Calculated properties

Formula  System  Theory  Remark  Result
amorphous InGaZnO4 of low density (5.53 g/cm³)  In atom (bonded to 5 O; to 6 O without the defect; 2.64 Å from the defect) at an O vacancy (charge +2; the missing O was bonded to 3 In and 1 Ga; nearest metals Ga at 2.1 Å, In at 2.3 Å, In at 2.6 Å, In at 2.6 Å and Ga at 3.3 Å)  r2SCAN  such values missed their lab check, which had only other elements; a learned potential made the glass; includes a lasting rearrangement of the glass  ¹¹⁵In quadrupole coupling C_Q (eQV_zz/h) 433 MHz; asymmetry parameter of the nuclear quadrupole interaction 0.20
a-In–Ga–Zn–O with cation ratio In:Ga:Zn = 5:1:3  In atom (bonded to 5 O; to 6 O without the defect; 3.23 Å from the defect) at an O vacancy holding two H (charge 0; as two H on metals; the missing O was bonded to 3 In and 1 Ga; nearest metals Ga at 1.9 Å, In at 2.3 Å, In at 2.3 Å, In at 2.4 Å and In at 3.5 Å)  r2SCAN  such values missed their lab check, which had only other elements; a learned potential made the glass  ¹¹⁵In quadrupole coupling C_Q (eQV_zz/h) -167 MHz; asymmetry parameter of the nuclear quadrupole interaction 0.89
non-crystalline In-Zn oxide of metal composition In:Zn = 5:1  In atom (neighbours O at 2.14, 2.16, 2.17, 2.25, 2.25 and 2.29 Å; nearest metal In at 3.08 Å; 2.72 Å from the defect) at interstitial H (charge +1; as a hydroxyl; nearest metals In at 2.6 Å, In at 2.7 Å, In at 2.7 Å, In at 2.8 Å and In at 3.0 Å)  HSE06 on r²SCAN geometries  such values missed their lab check, which had only other elements; a learned potential made the glass  ¹¹⁵In quadrupole coupling C_Q (eQV_zz/h) 138 MHz; asymmetry parameter of the nuclear quadrupole interaction 0.77
a-In–Ga–Zn–O with cation ratio In:Ga:Zn = 1:1:2  In atom (bonded to 5 O; 2.87 Å from the defect) at an O vacancy holding two H (charge +2; as one H on metal and a hydroxyl; the missing O was bonded to 3 In and 1 Zn; nearest metals Zn at 1.9 Å, In at 2.0 Å, In at 2.3 Å, In at 2.9 Å and Zn at 3.7 Å)  HSE06 on r²SCAN geometries  such values missed their lab check, which had only other elements; a learned potential made the glass  ¹¹⁵In quadrupole coupling C_Q (eQV_zz/h) 295 MHz
amorphous In-Ga-Zn oxide (In:Ga:Zn = 4:2:3)  In atom (bonded to 5 O; 3.15 Å from the defect) at an O vacancy holding one H (charge +1; as H on metal; the missing O was bonded to 2 In and 1 Ga; nearest metals Ga at 1.6 Å, In at 2.1 Å, In at 2.9 Å, In at 3.1 Å and Ga at 3.2 Å)  LAK on r²SCAN geometries  such values missed their lab check, which had only other elements; a learned potential made the glass  ¹¹⁵In quadrupole coupling C_Q (eQV_zz/h) 198 MHz
a-In–Ga–Zn–O with cation ratio In:Ga:Zn = 3:1:2  In atom (with a share of the trapped electrons; neighbours O at 2.11, 2.13 and 2.25 Å; nearest metal Zn at 2.76 Å; 2.4 Å from the defect) at interstitial H (charge -1; as a hydroxyl; nearest metals Zn at 2.2 Å, In at 2.4 Å, In at 2.6 Å, In at 2.7 Å and Ga at 3.0 Å)  r2SCAN  such values missed their lab check, which had only other elements; a learned potential made the glass; metals trap two of the electrons, and in HSE06 such forms are almost never as stable as charge +1  ¹¹⁵In quadrupole coupling C_Q (eQV_zz/h) -410 MHz; asymmetry parameter of the nuclear quadrupole interaction 0.50
amorphous In2O3  In atom (bonded to 5 O; 2.83 Å from the defect) at interstitial H (charge -1; as H on metal; nearest metals In at 1.8 Å, In at 2.0 Å, In at 2.8 Å, In at 3.2 Å and In at 3.3 Å)  r2SCAN  such values missed their lab check, which had only other elements; a learned potential made the glass; usually not the lowest form at this charge  ¹¹⁵In quadrupole coupling C_Q (eQV_zz/h) -101 MHz; asymmetry parameter of the nuclear quadrupole interaction 0.83
amorphous In-Ga oxide (In:Ga = 1:2)  In atom (bonded to 5 O; 3.44 Å from the defect) at an O vacancy (charge +2; the missing O was bonded to 1 In and 2 Ga; nearest metals In at 1.9 Å, Ga at 2.0 Å, Ga at 2.1 Å, In at 3.3 Å and In at 3.4 Å)  HSE06 on r²SCAN geometries  such values missed their lab check, which had only other elements; a learned potential made the glass; includes a lasting rearrangement of the glass  ¹¹⁵In quadrupole coupling C_Q (eQV_zz/h) -224 MHz
amorphous In-Ga-Zn oxide (In:Ga:Zn = 1:3:2)  In atom (bonded to 5 O; to 6 O without the defect; 2.53 Å from the defect) at an O vacancy (charge +2; the missing O was bonded to 1 In, 1 Ga and 1 Zn; nearest metals Zn at 2.4 Å, In at 2.5 Å, Ga at 2.8 Å, Zn at 3.1 Å and Zn at 3.3 Å)  HSE06 on r²SCAN geometries  such values missed their lab check, which had only other elements; a learned potential made the glass; the sign means little, as η is near 1  ¹¹⁵In quadrupole coupling C_Q (eQV_zz/h) 145 MHz
non-crystalline In-Zn oxide of metal composition In:Zn = 1:3  In atom (bonded to 6 O; 3.89 Å from the defect) at an O vacancy (charge 0; the missing O was bonded to 2 In and 2 Zn; nearest metals Zn at 1.6 Å, In at 2.0 Å, Zn at 2.2 Å, In at 2.6 Å and Zn at 2.7 Å)  LAK on r²SCAN geometries  such values missed their lab check, which had only other elements; a learned potential made the glass; it may ionize in a larger cell  ¹¹⁵In quadrupole coupling C_Q (eQV_zz/h) 101 MHz
a-In–Ga–Zn–O with cation ratio In:Ga:Zn = 2:3:1  In atom (bonded to 5 O; 3.57 Å from the defect) at interstitial H (charge +1; as a hydroxyl; nearest metals Ga at 2.6 Å, In at 2.6 Å, Ga at 2.7 Å, In at 2.8 Å and In at 3.0 Å)  r2SCAN  such values missed their lab check, which had only other elements; a learned potential made the glass  ¹¹⁵In quadrupole coupling C_Q (eQV_zz/h) -200 MHz; asymmetry parameter of the nuclear quadrupole interaction 0.41
non-crystalline In-Ga oxide of metal composition In:Ga = 3:1  In atom (bonded to 5 O at 2.12 to 2.34 Å), defect-free, quenched sample 3  r²SCAN with semicore states  such values missed their lab check, which had only other elements; a learned potential made the glass  ¹¹⁵In quadrupole coupling C_Q (eQV_zz/h) -199 MHz
a-In–Ga–Zn–O with cation ratio In:Ga:Zn = 5:1:6  In atom (bonded to 5 O and 1 H; to 6 O without the defect; 2.00 Å from the defect) at interstitial H (charge -1; as H on metal; nearest metals In at 1.9 Å, In at 2.0 Å, In at 2.2 Å, Zn at 2.9 Å and In at 3.5 Å)  HSE06 on r²SCAN geometries  such values missed their lab check, which had only other elements; a learned potential made the glass; usually not the lowest form at this charge; includes a lasting rearrangement of the glass; the sign means little, as η is near 1  ¹¹⁵In quadrupole coupling C_Q (eQV_zz/h) 220 MHz
amorphous In-Ga-Zn oxide (In:Ga:Zn = 4:1:1)  In atom (bonded to 6 O at 2.08 to 2.44 Å), defect-free, quenched sample 4  r²SCAN with semicore states  such values missed their lab check, which had only other elements; a learned potential made the glass; the sign means little, as η is near 1  ¹¹⁵In quadrupole coupling C_Q (eQV_zz/h) 212 MHz
a-In–Ga–Zn–O with cation ratio In:Ga:Zn = 1:4:1  In atom (neighbours O at 2.03, 2.09, 2.13, 2.19 and 2.30 Å; nearest metal Ga at 2.83 Å; 2.17 Å from the defect) at an O vacancy (charge +2; the missing O was bonded to 1 In and 2 Ga; nearest metals In at 2.2 Å, Ga at 2.7 Å, Ga at 2.8 Å, In at 3.3 Å and Ga at 3.5 Å)  r2SCAN  such values missed their lab check, which had only other elements; a learned potential made the glass  ¹¹⁵In quadrupole coupling C_Q (eQV_zz/h) -307 MHz; asymmetry parameter of the nuclear quadrupole interaction 0.60
a-In–Ga–Zn–O with cation ratio In:Ga:Zn = 10:1:1  In atom (with a share of the trapped electrons; neighbours O at 2.06, 2.14 and 2.19 Å; nearest metal In at 3.07 Å; 3.76 Å from the defect) at interstitial H (charge -1; as a hydroxyl; nearest metals In at 2.6 Å, In at 2.7 Å, In at 2.7 Å, In at 2.8 Å and In at 2.9 Å)  r2SCAN  such values missed their lab check, which had only other elements; a learned potential made the glass; it may ionize in a larger cell; metals trap two of the electrons, and in HSE06 such forms are almost never as stable as charge +1  ¹¹⁵In quadrupole coupling C_Q (eQV_zz/h) -185 MHz; asymmetry parameter of the nuclear quadrupole interaction 0.60